Simulation summary

formula & symmetry & case & functional & remark & electron affinity [eV] \\
\hline
InAl2NP2 & Imm2 & (100) surface, 7.5 Å film & LDA & - & 4.23 \\
VSnS4 & Pmn2_1 & 2D sheet, 1 monolayer & r2SCAN+D3(BJ) & doubtful & 6.16 \\
RbKNaSb & F-43m & (110)-oriented surface, slab thickness = 5.8 Å & HISS & - & 1.50 \\
Ac2SiBr2 & P-3m1 & 2D sheet, 3-layer slab & r2SCAN+D3(BJ)-ATM & - & 4.07 \\
BaTeSe2 & C2/c & (001)-oriented surface, slab thickness = 3.6 Å & PBEsol & - & 3.44 \\
RhNiP & P4/nmm & (100)-oriented surface, slab thickness = 5.2 Å & PBEsol & - & 5.00 \\
YTaN2O & Pnma & (100)-oriented surface, slab thickness = 11.4 Å & PBEsol & - & 3.50 \\
K2TlBr3 & Immm & (001) surface, 13.9 Å film & r2SCAN & - & 1.20 \\
Rb2TeSe2 & Cmc2_1 & (110)-oriented surface, slab thickness = 19.0 Å & LDA & - & 2.97 \\
Ag2WSe4 & I-42m & 2D sheet, 2-layer slab & rVV10 & - & 4.26 \\
CaLa2ZrO6 & R-3 & (11-20) surface, 8.9 Å film & HISS+SOC & - & 1.35 \\
SrLaAuGe & F-43m & (110)-oriented surface, slab thickness = 5.3 Å & BEEF-vdW & - & 2.89 \\
vacancy-ordered double perovskite Rb2PdBr6 & Fm-3m & (110) surface, 3.6 Å film & HISS & - & 4.92 \\
Ti2Pt3Se10 & C2/m & 2D sheet, 1 monolayer & LDA & - & 5.28 \\
Li2RaSiS4 & I-42m & (100)-oriented surface, slab thickness = 6.6 Å & N12 & - & 2.61 \\
Ta2AlO6 & P4_2/mnm & (001)-oriented surface, slab thickness = 17.9 Å & HSE06 & - & 3.70 \\
SrCF & C2/m & (010)-oriented surface, slab thickness = 10.2 Å & vdW-DF3-opt1 & - & 1.49 \\
SrPdTe & P-6m2 & (11-20)-oriented surface, slab thickness = 6.9 Å & r2SCAN+SOC & - & 3.28 \\
RaAgPoF & P4/nmm & (100)-oriented surface, slab thickness = 7.0 Å & HSE06 & - & 2.32 \\
SrPb4Se5 & Immm & (010)-oriented surface, slab thickness = 12.2 Å & SCAN+rVV10 & - & 3.22 \\
ZnWO4 & P2_1/c & (001)-oriented surface, slab thickness = 7.7 Å & r2SCAN+rVV10 & - & 4.93 \\
In2PAs & Pmn21 & (100) surface, 10.6 Å film & LDA & - & 4.37 \\
Al2Te3 & Cc & (010)-oriented surface, slab thickness = 19.0 Å & r2SCAN & - & 3.90 \\
CrSbS3 & Pnma & (001)-oriented surface, slab thickness = 6.3 Å & PBEsol & - & 4.06 \\